Simulation summary

Formula, Symmetry, Functional, Remark, Electrical resistivity at 300 K [μΩ cm], measured
La₂Zr₃Zn₂, #160, PBEsol, doubtful, 167.7, -
ZrRuIrSi₂, #119, PBEsol, -, 22.7, -
cubic rhenium trioxide, -, PBEsol, -, 5.1, resistivity 10 μΩ cm (300 K)
Ta₂Se, #129, r2SCAN, doubtful, 171.8, -
Ni₂Ga₂Sn, #164, r2SCAN, -, 11.3, -
Ti₂MoAl₅, #25, PBEsol, -, 51.0, -
ZrTaSi₂, #26, PBEsol, -, 30.4, -
LaAl2Si2, P-3m1, r2SCAN, -, 20.3, -
Lu₂PtAg, #123, r2SCAN, -, 16.8, -
Ti₆Ge₂Si, #189, PBEsol, -, 28.6, -
Ba2Pt2Zn, Immm, PBEsol, -, 34.0, -
SbGeSi₆, #146, PBEsol, -, 73.2, -